First-principles data

| Formula | Space group | System | Theory | c-axis lattice thermal conductivity at 300 K from the Boltzmann transport equation with HSE06 [W/mK] |
|---|---|---|---|---|
| GaAlN2 | Pna21 | temperature: 300 | hybrid DFT (HSE06) | 113.82 |
| rhombohedral In1 Mg2 O6 Sb1 | R3 | temperature: 300 | hybrid DFT (HSE06) | 8.42 |
| Cs2NaGaF6 | R-3m | temperature: 300 | hybrid DFT (HSE06) | 0.81 |
| ZnHfN2 | P3m1 | temperature: 300 | hybrid DFT (HSE06) | 9.11 |
| monoclinic Ge1 O6 Te2 | P21/c | temperature: 300 | hybrid DFT (HSE06) | 7.05 |
| TmOI | P4/nmm | temperature: 300 | HSE06+D3 | 0.90 |
| tetragonal Ag1 Al1 Te2 | I-42d | temperature: 300 | hybrid DFT (HSE06) | 1.89 |
| AgCd2GaO4 | I-42m | temperature: 300 | hybrid DFT (HSE06) | 2.50 |
| orthorhombic Cu1 In1 S1 Se1 | I212121 | temperature: 300 | hybrid DFT (HSE06) | 5.72 |
| ScGaO3 | C2/m | temperature: 300 | hybrid DFT (HSE06) | 19.14 |
| tetragonal Ag1 Cu1 Hg1 S4 Sn1 | I-4 | temperature: 300 | hybrid DFT (HSE06) | 1.28 |
| orthorhombic Al1 As1 S1 Zn1 | Pmn21 | temperature: 300, grain: 20 | hybrid DFT (HSE06) | 17.17 |